Simulation summary

## Al7 Ca2 Cd1 (No. 99)
PET-OMAD-S (machine-learned potential) results
Hill shear modulus: 23.44 GPa
modulus of elasticity (Hill average): 61.65 GPa
elastic stiffness coefficient c11: 75.37 GPa
elastic stiffness coefficient c12: 44.09 GPa
elastic stiffness coefficient c13: 38.14 GPa
elastic stiffness coefficient c33: 115.4 GPa

## F6 Na1 Rb2 Zn1 (No. 225)
PET-MAD-S 1.6 (machine-learned potential) results
Hill shear modulus: 22.89 GPa
modulus of elasticity (Hill average): 58.63 GPa
ν_VRH: 0.281
polycrystalline longitudinal sound velocity: 4.236 km s⁻¹
speed of sound (shear waves, polycrystal): 2.340 km s⁻¹
Debye temperature (elastic): 316.0 K

## O8 Sb1 V1 Y2 (No. 119)
PET-OMAD-S (machine-learned potential) results
Hill shear modulus: 49.22 GPa
modulus of elasticity (Hill average): 131.1 GPa
elastic stiffness coefficient c11: 226.1 GPa
elastic stiffness coefficient c12: 54.53 GPa
elastic stiffness coefficient c13: 85.41 GPa
elastic stiffness coefficient c33: 280.5 GPa

## As2 Nb3 Si1 Zr3 (No. 189)
SevenNet-0 (machine-learned potential) results
Hill shear modulus: 28.90 GPa
modulus of elasticity (Hill average): 81.08 GPa
elastic stiffness coefficient c11: 186.9 GPa
elastic stiffness coefficient c12: 127.5 GPa
elastic stiffness coefficient c13: 120.3 GPa
elastic stiffness coefficient c33: 153.2 GPa

## Cd1 S1 Se2 Te1 Zn3 (No. 8)
Stillinger-Weber (force field) results
Hill shear modulus: 32.73 GPa
modulus of elasticity (Hill average): 85.36 GPa
highest phonon frequency at q = 0 for the cell used in the calculation: 409.7 cm⁻¹
E_mix (ref. CdZn3S3Te and CdZn3Se3Te, both Cm): 5.035 meV per atom
ν_VRH: 0.304
polycrystalline longitudinal sound velocity: 4.693 km s⁻¹

## In3 Te2 W1 (No. 139)
MACE-MPA-0 (machine-learned potential) results
remark: doubtful: the cell is unstable against strain in DFT
Hill shear modulus: 13.76 GPa
modulus of elasticity (Hill average): 37.09 GPa
elastic stiffness coefficient c11: 75.45 GPa
elastic stiffness coefficient c12: 69.12 GPa
elastic stiffness coefficient c13: 19.42 GPa
elastic stiffness coefficient c33: 43.25 GPa

## Ir1 Nb6 Sn1 (No. 200)
PET-MAD-S 1.6 (machine-learned potential) results
Hill shear modulus: 60.02 GPa
modulus of elasticity (Hill average): 159.0 GPa
elastic stiffness coefficient c11: 258.4 GPa
elastic stiffness coefficient c12: 97.77 GPa
elastic stiffness coefficient c44: 49.31 GPa
ν_VRH: 0.325

## Ag1 Cu2 Ni1 (No. 99)
EAM (force field) results
Hill shear modulus: 29.15 GPa
modulus of elasticity (Hill average): 80.53 GPa
elastic stiffness coefficient c11: 150.2 GPa
elastic stiffness coefficient c12: 71.75 GPa
elastic stiffness coefficient c13: 111.9 GPa
elastic stiffness coefficient c33: 143.1 GPa

## Cu3 Ta4 (No. 191)
SevenNet-l3i5 (machine-learned potential) results
Hill shear modulus: 59.57 GPa
modulus of elasticity (Hill average): 160.8 GPa
elastic stiffness coefficient c11: 265.5 GPa
elastic stiffness coefficient c12: 146.1 GPa
elastic stiffness coefficient c13: 117.4 GPa
elastic stiffness coefficient c33: 310.4 GPa

## In5GaAsP3Sb2 (P1)
MACE-MPA-0+D3(BJ) (machine-learned potential) results
Hill shear modulus: 21.98 GPa
modulus of elasticity (Hill average): 58.71 GPa
highest phonon frequency at q = 0 for the cell used in the calculation: 318.7 cm⁻¹
E_mix (ref. In5GaP4Sb2 and In5GaAs4Sb2, both C222): -2.720 meV per atom
ν_VRH: 0.335
estimated Vickers hardness (empirical correlation): 3.319 GPa

## Ga5 P2 Sb3 (No. 44)
PET-MAD-S 1.6 (machine-learned potential) results
Hill shear modulus: 37.03 GPa
modulus of elasticity (Hill average): 91.65 GPa
ν_VRH: 0.238
estimated Vickers hardness (empirical correlation): 5.591 GPa
polycrystalline longitudinal sound velocity: 4.577 km s⁻¹
speed of sound (shear waves, polycrystal): 2.685 km s⁻¹

## Ca1 Mg1 S2 (No. 166)
r²SCAN results
Hill shear modulus: 45.43 GPa
modulus of elasticity (Hill average): 112.0 GPa
elastic stiffness coefficient c11: 127.5 GPa
elastic stiffness coefficient c12: 41.35 GPa
elastic stiffness coefficient c13: 39.97 GPa

## Sc2GaCu3O6 (C2/m)
PET-MAD-S 1.6 (machine-learned potential) results
Hill shear modulus: 52.80 GPa
modulus of elasticity (Hill average): 141.8 GPa
highest phonon frequency at q = 0 for the cell used in the calculation: 690.7 cm⁻¹
E_mix (ref. ScCuO2 and GaCuO2, both R-3m): 28.23 meV per atom
ν_VRH: 0.343
polycrystalline longitudinal sound velocity: 6.583 km s⁻¹

## Mg2 Na2 O7 Si2 (No. 162)
MACE-MPA-0 (machine-learned potential) results
Hill shear modulus: 53.41 GPa
modulus of elasticity (Hill average): 138.4 GPa
elastic stiffness coefficient c11: 213.6 GPa
elastic stiffness coefficient c12: 73.23 GPa
elastic stiffness coefficient c13: 43.36 GPa
elastic stiffness coefficient c33: 268.1 GPa

## Au2 Cs3 K1 P2 (No. 6)
PET-OMat-S+D3(BJ) (machine-learned potential) results
Hill shear modulus: 6.59 GPa
modulus of elasticity (Hill average): 17.75 GPa
ν_VRH: 0.345
polycrystalline longitudinal sound velocity: 2.217 km s⁻¹
speed of sound (shear waves, polycrystal): 1.077 km s⁻¹
Debye temperature (elastic): 112.8 K

## CaPd2Sn (R-3m)
PET-OMat-S (machine-learned potential) results
Hill shear modulus: 30.57 GPa
modulus of elasticity (Hill average): 77.62 GPa
elastic stiffness coefficient c11: 148.7 GPa
elastic stiffness coefficient c12: 69.50 GPa
elastic stiffness coefficient c13: 17.89 GPa
elastic stiffness coefficient c33: 64.39 GPa

## Ga1 In1 S4 Zn1 (No. 82)
PET-OMAD-S (machine-learned potential) results
Hill shear modulus: 23.92 GPa
modulus of elasticity (Hill average): 60.19 GPa
elastic stiffness coefficient c11: 61.54 GPa
elastic stiffness coefficient c12: 36.36 GPa
elastic stiffness coefficient c13: 30.29 GPa
elastic stiffness coefficient c33: 57.51 GPa

## In2 Nb5 V1 (No. 139)
MACE-MPA-0 (machine-learned potential) results
Hill shear modulus: 46.55 GPa
modulus of elasticity (Hill average): 124.4 GPa
highest phonon frequency at q = 0 for the cell used in the calculation: 182.2 cm⁻¹
E_mix (ref. Nb3In and V3In, both P4/mmm): 10.41 meV per atom
ν_VRH: 0.336
polycrystalline longitudinal sound velocity: 4.758 km s⁻¹

## tetragonal BaMoO4
GGA-PBEsol results
Hill shear modulus: 25.20 GPa
modulus of elasticity (Hill average): 66.78 GPa
elastic stiffness coefficient c11: 97.55 GPa
elastic stiffness coefficient c12: 57.76 GPa
elastic stiffness coefficient c13: 45.49 GPa

## Mg2 Pd3 Sc1 (No. 123)
PET-OMAD-S (machine-learned potential) results
Hill shear modulus: 28.42 GPa
modulus of elasticity (Hill average): 77.85 GPa
elastic stiffness coefficient c11: 113.2 GPa
elastic stiffness coefficient c12: 94.02 GPa
elastic stiffness coefficient c13: 92.41 GPa
elastic stiffness coefficient c33: 111.4 GPa

## Li2HgGeS2Te2 (C2)
MACE-MPA-0 (machine-learned potential) results
Hill shear modulus: 11.44 GPa
modulus of elasticity (Hill average): 29.69 GPa
ν_VRH: 0.297
polycrystalline longitudinal sound velocity: 2.899 km s⁻¹
speed of sound (shear waves, polycrystal): 1.556 km s⁻¹
Debye temperature (elastic): 173.2 K

## Mg2 Pb1 Se1 Te3 Zn1 (No. 38)
PET-MAD-S 1.6 (machine-learned potential) results
Hill shear modulus: 21.53 GPa
modulus of elasticity (Hill average): 55.23 GPa
ν_VRH: 0.283
polycrystalline longitudinal sound velocity: 3.434 km s⁻¹
speed of sound (shear waves, polycrystal): 1.890 km s⁻¹
Debye temperature (elastic): 209.2 K

## Ba1 S3 Si1 (No. 12)
GGA-PBEsol results
Hill shear modulus: 15.24 GPa
modulus of elasticity (Hill average): 39.90 GPa
ν_VRH: 0.309
polycrystalline longitudinal sound velocity: 3.926 km s⁻¹
speed of sound (shear waves, polycrystal): 2.062 km s⁻¹

## Al2 Pt1 Si1 Sr1 (No. 107)
PET-OMAD-S (machine-learned potential) results
Hill shear modulus: 43.70 GPa
modulus of elasticity (Hill average): 111.9 GPa
elastic stiffness coefficient c11: 124.2 GPa
elastic stiffness coefficient c12: 53.35 GPa
elastic stiffness coefficient c13: 66.35 GPa
elastic stiffness coefficient c33: 152.0 GPa

## In2 Ni2 Te1 (No. 187)
PET-OMat-S (machine-learned potential) results
Hill shear modulus: 18.26 GPa
modulus of elasticity (Hill average): 50.75 GPa
elastic stiffness coefficient c11: 124.1 GPa
elastic stiffness coefficient c12: 63.50 GPa
elastic stiffness coefficient c13: 54.12 GPa
elastic stiffness coefficient c33: 104.8 GPa

## N4 Ta1 Ti1 V2 (No. 25)
MACE-MPA-0 (machine-learned potential) results
Hill shear modulus: 121.2 GPa
modulus of elasticity (Hill average): 320.6 GPa
ν_VRH: 0.323
polycrystalline longitudinal sound velocity: 7.440 km s⁻¹
speed of sound (shear waves, polycrystal): 3.804 km s⁻¹
Debye temperature (elastic): 597.2 K

## Ga1 Ni1 Ta1 (No. 216)
optB88-vdW results
Hill shear modulus: 88.03 GPa
modulus of elasticity (Hill average): 224.9 GPa
elastic stiffness coefficient c11: 274.4 GPa
elastic stiffness coefficient c12: 115.4 GPa
elastic stiffness coefficient c44: 94.20 GPa

## In1 Ni2 (No. 227)
PET-OMat-S (machine-learned potential) results
Hill shear modulus: 37.11 GPa
modulus of elasticity (Hill average): 101.9 GPa
elastic stiffness coefficient c11: 172.3 GPa
elastic stiffness coefficient c12: 113.7 GPa
elastic stiffness coefficient c44: 43.47 GPa
ν_VRH: 0.372

## Ag1 B1 O2 (No. 122)
GGA-PBEsol results
Hill shear modulus: 84.33 GPa
modulus of elasticity (Hill average): 223.1 GPa
elastic stiffness coefficient c11: 342.1 GPa
elastic stiffness coefficient c12: 137.8 GPa
elastic stiffness coefficient c13: 165.3 GPa

## H4 La1 Y1 (No. 123), superlattice, 1/1 stacking
SevenNet-l3i5 (machine-learned potential) results
Hill shear modulus: 26.43 GPa
modulus of elasticity (Hill average): 70.60 GPa
ν_VRH: 0.336
polycrystalline longitudinal sound velocity: 4.719 km s⁻¹
speed of sound (shear waves, polycrystal): 2.348 km s⁻¹
Debye temperature (elastic): 330.4 K

## KPN2 (Fd-3m)
r²SCAN results
Hill shear modulus: 118.2 GPa
modulus of elasticity (Hill average): 293.0 GPa
elastic stiffness coefficient c11: 278.2 GPa
elastic stiffness coefficient c12: 142.1 GPa
elastic stiffness coefficient c44: 171.1 GPa

## Al1 Ga1 N4 Sc2 (No. 123)
PET-OMat-S+D3(BJ) (machine-learned potential) results
Hill shear modulus: 155.1 GPa
modulus of elasticity (Hill average): 373.2 GPa
elastic stiffness coefficient c11: 453.8 GPa
elastic stiffness coefficient c12: 70.25 GPa
elastic stiffness coefficient c13: 118.7 GPa
elastic stiffness coefficient c33: 363.6 GPa